Calculated properties

MgAg2I4 (space group I-42m)
functional: r2SCAN
harmonic mean of the directional hole effective masses: 0.715 m_e
G_VRH: 5.15 GPa
VRH-averaged elastic modulus E: 13.75 GPa
single-crystal elastic constant C11: 17.79 GPa
single-crystal elastic constant C12: 10.32 GPa
single-crystal elastic constant C13: 12.63 GPa

NdBr₃ (neodymium bromide) (space group Cmcm, #63), 2D form, 1 layer
functional: r²SCAN+D3(BJ)
harmonic mean of the directional hole effective masses: 0.535 m_e
maximum local spin moment: 3.041 μ_B

BaSrPd₂Te₂ (barium strontium palladium telluride) (space group Pc, #7)
functional: mBJ
harmonic mean of the directional hole effective masses: 0.327 m_e

V₂PbSrBaO₈ (space group R3m, #160)
functional: PBEsol
remark: doubtful
harmonic mean of the directional hole effective masses: 2.259 m_e

MgZnSe₂ (magnesium zinc selenide) (space group Pmc2₁, #26)
functional: PBEsol+D3
harmonic mean of the directional hole effective masses: 0.376 m_e

Ag₂GeS₂Se (space group Cmc2₁, #36)
functional: r2SCAN
remark: doubtful
harmonic mean of the directional hole effective masses: 0.832 m_e

Cd₂As₂O₇ (space group P1̄, #2)
functional: r2SCAN
harmonic mean of the directional hole effective masses: 1.720 m_e

SiCO₄ (space group P1, #1)
functional: WC
remark: doubtful
harmonic mean of the directional hole effective masses: 3.640 m_e

GaBAl₃N₅ (space group Cm, #8)
functional: WC
remark: doubtful
harmonic mean of the directional hole effective masses: 0.819 m_e

HfTeSCl₂ (space group Cm, #8)
functional: r²SCAN+D3(BJ)
harmonic mean of the directional hole effective masses: 0.643 m_e
median optical transition energy: 4.631 eV
mixing energy relative to HfS₂Cl₂ and HfTe₂Cl₂ in the C2/m structure: 4.237 meV per atom

PbMg₂Se₂Te (space group Cmc2₁, #36)
functional: HSE06
harmonic mean of the directional hole effective masses: 1.202 m_e

CuInS₂ (copper indium sulfide) (space group Pna2₁, #33)
functional: r²SCAN+D3(BJ)
harmonic mean of the directional hole effective masses: 0.288 m_e
experiment: CuInS2 (roquesite, I-42d): hole mass = 1.3 m_e (Hall effect)

CuAgBaSeS (space group C2/m, #12)
functional: PBEsol
harmonic mean of the directional hole effective masses: 0.543 m_e
maximum zone-centre phonon frequency ω_max of the modelled cell: 374.9 cm⁻¹

CsKTi2O12I2 (space group C2)
functional: optPBE-vdW
remark: doubtful
harmonic mean of the directional hole effective masses: 3.760 m_e

SrCaAl4Po8 (space group P422)
functional: r²SCAN+rVV10
harmonic mean of the directional hole effective masses: 0.201 m_e

LaBiO4 (space group C2/c)
functional: r2SCAN
remark: doubtful
harmonic mean of the directional hole effective masses: 2.342 m_e